{"compound": "Pd4CoNiIn6", "space_group": "I4/mmm", "method": "r2SCAN", "density [g/cm³]": 10.16, "mean distance to the nearest neighbour [Å]": 2.775, "lattice constant a [Å]": 4.533, "lattice constant c [Å]": 19.61, "mean distance from the Co site to its 8 nearest neighbours [Å]": 2.741}
{"compound": "Nb6MnTl", "space_group": "Pm-3", "method": "LAK", "computed band gap [eV]": 0.0}
{"compound": "Fe5Co2Sn", "space_group": "I4/mmm", "method": "LDA", "density of states within about 0.2 eV of the Fermi level [states/eV per atom]": 1.029, "spin polarisation near the Fermi level [%]": -57.42, "largest spin moment on one atom [μB]": 2.450}
{"compound": "YSiTe3", "space_group": "P-31m", "method": "AK13", "hole mass (harmonic mean over directions) [m_e]": 0.458}
{"compound": "GaAl3P3As", "space_group": "P3m1", "method": "r2SCAN", "computed smallest direct gap [eV]": 1.972}
{"compound": "Ti2ZnGa", "space_group": "P4/mmm", "system": "+3.6% biaxial strain in the (001) plane, other dimensions held", "method": "HSE06", "remark": "doubtful", "mean Fermi velocity [10⁵ m/s]": 5.267}
{"compound": "V2SnPt2S10", "space_group": "Cm", "method": "rVV10", "density [g/cm³]": 5.210, "mean distance to the nearest neighbour [Å]": 2.408, "lattice constant a [Å]": 21.59, "lattice constant b [Å]": 3.534, "lattice constant c [Å]": 8.155, "β of the conventional cell [°]": 107.4}
{"compound": "MgPt4PdSb", "space_group": "P4/mmm", "system": "+1.5% biaxial strain parallel to (001)", "method": "SCAN", "density of states within about 0.2 eV of the Fermi level [states/eV per atom]": 0.391}